PET-OMAD-S (machine-learned potential) gives the cesium potassium sulfide CsKS2 (P-62m, No. 189) a heat of formation of -0.97 eV atom⁻¹.

GAM predicts that Sc3HfTiN4 (C2/m) (remark: doubtful: it includes the strain energy of another functional's geometry) has a heat of formation of -1.04 eV atom⁻¹.

PET-OMat-S (machine-learned potential) predicts that the titanium manganese antimonide TiMnSb (P4/nmm, No. 129) has a heat of formation of -0.34 eV atom⁻¹.

r²SCAN+rVV10 predicts that Be2Ge2P3Sb (C2, No. 5) has a heat of formation of -0.20 eV atom⁻¹.

SevenNet-0+D3(BJ) (machine-learned potential) gives a 2D sheet of ZrTeSe4 (P2/m, No. 10) (1 layer) a heat of formation of -0.59 eV atom⁻¹.

hybrid DFT (HSE06) predicts that Rb3KZn2Sn2 (Pm) has a heat of formation of -0.18 eV atom⁻¹.

mBEEF predicts that ScIBr (P21/m, No. 11) (remark: doubtful: it includes the strain energy of another functional's geometry) has a heat of formation of -1.49 eV atom⁻¹.

MACE-MPA-0 (machine-learned potential) gives BaSrZr2As4O16 (C2/m) a heat of formation of -2.33 eV atom⁻¹.